| Compound | Functional | Remark | Result |
|---|---|---|---|
| gas-phase reaction Hf(SiMe3)(OMe)3 → Hf(OMe)3 + SiMe3 | a collision-limit estimate on ωB97M(2)//PBE0-D3(BJ) | not checked against measurements | log10 k∞ (s⁻¹), upper bound, 200 °C -10.0; log10 k∞ (s⁻¹), upper bound, 300 °C -4.9; log10 k∞ (s⁻¹), upper bound, 400 °C -1.2 |
| gas-phase reaction VI3 → VI2 + I | a collision-limit estimate on CCSD(T)//PBE0-D3(BJ) | not checked against measurements; the program warned about an electronic state | log10 k∞ (s⁻¹), upper bound, 400 °C -0.3 |
| the gas-phase reaction Mn(CF3)(CO)5 → Mn(CO)5 + CF3 | a collision-limit estimate on ωB97M-V//PBE0-D3(BJ) | not checked against measurements | log10 k∞ (s⁻¹), upper bound, 200 °C -8.8; log10 k∞ (s⁻¹), upper bound, 300 °C -3.9; log10 k∞ (s⁻¹), upper bound, 400 °C -0.4 |
| gas-phase reaction [AlMeCl2]2 → 2 AlMeCl2 | a collision-limit estimate on ωB97M-V//PBE0-D3(BJ) | not checked against measurements | log10 k∞ (s⁻¹), upper bound, 200 °C 5.5; log10 k∞ (s⁻¹), upper bound, 300 °C 7.9; log10 k∞ (s⁻¹), upper bound, 400 °C 9.6 |
| gas-phase reaction In(NMe2)(OiPr)2 → In(OiPr)2 + NMe2 | a collision-limit estimate on ωB97M(2)//PBE0-D3(BJ) | not checked against measurements | log10 k∞ (s⁻¹), upper bound, 300 °C -1.7; log10 k∞ (s⁻¹), upper bound, 400 °C 1.5 |
| gas-phase reaction [ZnHMe]2 → 2 ZnHMe | a collision-limit estimate on PBE0-D3(BJ) | not checked against measurements | log10 k∞ (s⁻¹), upper bound, 200 °C 11.5; log10 k∞ (s⁻¹), upper bound, 300 °C 12.4; log10 k∞ (s⁻¹), upper bound, 400 °C 13.1 |
| the gas-phase reaction Y(C5Me5)3 → Y(C5Me5)2 + C5Me5 | a collision-limit estimate on r2SCAN-D4//PBE0-D3(BJ) | not checked against measurements | log10 k∞ (s⁻¹), upper bound, 200 °C 2.0 |
| the gas-phase reaction Zr(SiMe3)(OMe)3 → Zr(OMe)3 + SiMe3 | a collision-limit estimate on ωB97M-V//PBE0-D3(BJ) | not checked against measurements | log10 k∞ (s⁻¹), upper bound, 400 °C 0.0 |